Calculated properties

Formula  System  Functional  Remark  Bond length Ru-Pt (to the adsorbate) [Å]
clean (110) surface of RuAl  surface Ru atom (bonded to H, 6 Al and 4 Ru, and to C and Pt of the adsorbate; 0.3 Å above the adsorbate-free surface's top heavy atom) beside intact adsorbed Pt(MeCp)Me3, adsorbed at an areal density of 1.00/nm²  r²SCAN+rVV10  partly dissociated, with a bond stretched by over 18%; at best metastable, as a reacted form is lower  2.86